Calculations on Ge–Ge scission by F⁻ in aqueous media (germanium modeled as the Ge(OH)2F–GeH3 cluster) (microsolvated by 3 extra waters, 1 mol/L etchant, associative route) with ωB97M-V/SMD//B3LYP-D4 (remark: this method missed its lab check; the change with temperature is unreliable; B3LYP-D4 and ωB97M-V disagree, so the saddle may be misplaced; a lower path may exist; ωB97M-V's barriers for Ge and SiGe are far above those from measured etch rates) yield a Gibbs free energy of activation ΔG‡ at 80 °C for the greatest climb from the reactants or any previously reached minimum of 152.4 kJ/mol and a log10 k (Eyring, per bond, k in s⁻¹, 80 °C, 1 M etchant) of -9.7. Calculations on the reaction of YCl2(H2O)–OY(OH)2(H2O) (model compound for Y2O3) with HF and the H3O⁺ ion that cleaves the Y–O linkage in water (pathway with the new ligand coordinating to the metal first, 3 additional explicit waters, preformed etchant complex at 1 mol/L) with ωB97M-V/SMD//B3LYP-D4 (remark: this method missed its lab check; the change with temperature is unreliable; the metal has fewer neighbors than in many solids, so may react far more easily than its film; the metal may hold too few waters; ωB97M-V's barriers on metals are below measured ones; forms with a further bridge, which can be much lower, were left out) yield a Gibbs free energy of activation ΔG‡ at 80 °C for the greatest climb from the reactants or any previously reached minimum of 35.1 kJ/mol and a log₁₀(k_TST/s⁻¹) per bond (80 °C, [preassociated etchant] = 1 M) of 7.7.